hydroxylated m-HfO$_2$(001) slab with 7.6 bridge-bonded OH per nm² of surface, Hf atom (bonded to 4 Cl, and to 3 O of the surface) of intact adsorbed HfCl4, surface coverage 0.95 nm⁻²; HSE06 ΔSCF on r²SCAN+rVV10 geometries (remark: its lab check passed, but had no case like this; partly dissociated, with a bond stretched by over 18%; its calibration, in a metal, may not carry over; less sure for a transition metal in a compound); Hf 4f7/2 BE (vs. E$_{vac}$ of the adsorbate-free surface, one-point calibration to experiment): 21.99 eV